N2Sc3Zn in P63/mmc / r²SCAN / magnetic moment 0.03 μB/atom
film of iron diarsenide (010) on silicon(110), coincidence cell 2 / r2SCAN+rVV10 / work of separation 2.42 J/m² / shortest distance across 2.36 Å / interface dipole -0.253 eV
I41/amd TiO2(112) on P2/c Lu2WO6(100) / r2SCAN+rVV10 with HSE06 band edges / valence offset (film less substrate) 0.273 eV / conduction offset (film less substrate) -0.876 eV
film of cobalt(II) fluoride (110) on Cu2HgSiS4(110) / r2SCAN+rVV10 / work of separation 0.382 J/m² / shortest distance across 2.06 Å / interface dipole 0.167 eV
CuZn(110) on top of sodium oxide (111) (antifluorite type) / r2SCAN+rVV10 / spacing 2.85 Å
Ni3Fe on amorphous ZrO2 / r²SCAN (remark: a learned potential made the glass) / work function of the parted electrode 4.34 eV / unrelaxed work of separation 1.97 J/m²
film of vanadium(100) on magnesium silicon arsenide (001) / r2SCAN+rVV10 / shortest distance across 2.45 Å / interface dipole -0.860 eV
Fm-3m TaC(100) on I-42d CuAlS2(101) / r2SCAN+rVV10 / shortest distance across 1.94 Å / interface dipole -0.527 eV
tantalum hemicarbide (01-11)/InGaSb2(100) [zincblende (110)] Schottky contact / r2SCAN+rVV10 with HSE06 band edges (remark: this method failed a lab check: a barrier's change between two metals on one substrate) / electron barrier -0.0128 eV / hole barrier 0.125 eV
Ti5N2 in C2/c, (310) surface / r²SCAN / work function 3.66 eV
film of platinum ditelluride (0001) on strontium metasilicate (11-1) / r2SCAN+rVV10 (remark: this method failed a lab check: work of separation) / work of separation 0.314 J/m²
film of potassium fluoride (100) on tricalcium tungstate (010) / r2SCAN+rVV10 / work of separation 0.586 J/m² / shortest distance across 2.26 Å / interface dipole -2.08 eV